DFT results

* In$_5$P$_2$AsSb$_2$ (Cm, No. 8), (010) slab, 8.7 Å thick film: PBEsol electron affinity 3.93 eV
* Ti$_2$CO$_2$ (I-4m2, No. 119), atomically thin sheet, 1 layer thick: GLLB-SC direction-averaged hole mass m$_h$ (harmonic mean) 2.621 m₀
* BP (I-4m2, No. 119), Be$_\text{B}$, +1.5% biaxial strain in the (001) plane, 1/16 doping: r2SCAN (remark: doubtful) substitutional energy 1.06 eV
* NbWS$_4$, vanadium on the niobium site in a sheet, 1-in-6 replacement: PBE density of electronic states g(E) within roughly 0.4 eV on either side of the Fermi level 0.435 states/eV per atom
* MoCo, (101) surface slab, film thickness ~8 Å, {111}-oriented with respect to the parent cubic axes: PBEsol density of electronic states g(E) within roughly 0.2 eV on either side of the Fermi level 1.268 states/eV per atom
* rutile GeO2 (P42/mnm), (100) surface, 6.6 Å film: PBEsol mean nearest-neighbour (NN) spacing 1.847 Å, geometric slab thickness excluding atomic radii 6.353 Å, minimum nearest-neighbour distance 1.822 Å
* tetragonal HfNbO4 (#88), (001) facet, 5.2 Å film: PBE calculated E$_{gap}$ 0.00 eV
* MgZnSi$_2$O$_6$ (R3, No. 146): PBE VRH shear modulus G 92.91 GPa, VRH Young's modulus 237.9 GPa, elastic stiffness c11 408.0 GPa, elastic stiffness c12 141.7 GPa, elastic stiffness c13 68.02 GPa, elastic stiffness c33 294.5 GPa